Computed values

Crystal & Symmetry & Case & Theory & Result & experimental value \\
\hline
C14 TaCo$_2$ & - & Mn incorporated on the Co sublattice ($\mathrm{Mn_{Co}}$) (site 1 of 2), 1 in 24 & DFT (r2SCAN) & cell length a 4.803 Å; c 7.734 Å; mean dopant–neighbour distance over the 6 closest atoms 2.414 Å; ΔV$_{atom}$/V$_{atom}$ 0.366 % & - \\
CaY$_2$Se$_4$ & Imma, #74 & - & hybrid DFT (HSE06) & cell length a 8.288 Å; b lattice parameter 8.341 Å; c 11.49 Å; density ρ 4.465 g/cm^3; average distance from each atom to its closest neighbor 2.859 Å; shortest interatomic contact 2.829 Å & CaY2Se4 (Yb3Se4 type): density = 4.47 g/cm³ (X-ray) \\
CsLiCdTe$_2$ & I$\bar{4}$m2, #119 & K incorporated on the Cs sublattice ($\mathrm{K_{Cs}}$), 1 in 9 & hybrid DFT (HSE06) & cell length a 4.656 Å; c 15.82 Å; mean dopant–neighbour distance over the 8 closest atoms 3.993 Å; ΔV$_{atom}$/V$_{atom}$ -0.819 % & - \\
MoP & P3m1, #156 & Bi incorporated on the Mo sublattice ($\mathrm{Bi_{Mo}}$), 1 in 18 & DFT (r2SCAN) & cell length a 3.283 Å; c 3.200 Å; mean dopant–neighbour distance over the 6 closest atoms 2.669 Å; ΔV$_{atom}$/V$_{atom}$ 3.550 % & - \\